First-principles data

MACE-MPA-0 (machine-learned potential) run on Sc2TiAs3 (scandium titanium arsenide) (#164) finished: c44 = 80.00 GPa, Poisson's ratio (Hill) = 0.217, isotropic aggregate V_P = 5.739 km/s, shear sound speed (polycrystalline) = 3.450 km/s, θ_D from elastic constants = 423.4 K
PET-OMat-S (machine-learned potential) run on Ru2IrCo3Ni2 (Pmmm) finished: incompressibility = 213 GPa
N12 run on Hf4Fe2IrRh intermetallic (#123) finished: DOS within ~0.2 eV of E_F = 0.628 states/eV per atom, spin polarisation near the Fermi level = 34.18 %, maximum site-projected spin moment = 1.123 Bohr magnetons
DFT-r2SCAN run on Na2SnMoN4 (sodium tin molybdenum nitride) (#82) finished: formation energy from the elements = -0.34 eV/atom
GAM run on Au2SiO3 (#11) (remark: doubtful: it includes the strain energy of another functional's geometry) finished: formation energy from the elements = -0.99 eV/atom
DFT (LDA) run on LaMnNP (P4/nmm), spins alternating (110) planes (remark: doubtful: it includes the strain energy of another functional's geometry) finished: energy referenced to the solution from a ferromagnetic initial guess = -47.89 meV per Mn atom
DFT-r2SCAN run on Ti5Mg2 intermetallic (#12) finished: density = 3.768 g/cm3, mean NN distance = 2.877 angstrom, cell length a = 9.583 angstrom, unit-cell parameter b = 4.092 angstrom, lattice constant c = 6.543 angstrom, conventional-cell β = 98.41 °
DFT-r2SCAN run on Na2Pt3O4 (sodium platinum oxide) (#71) finished: average volume per atom = 12.6 A^3/atom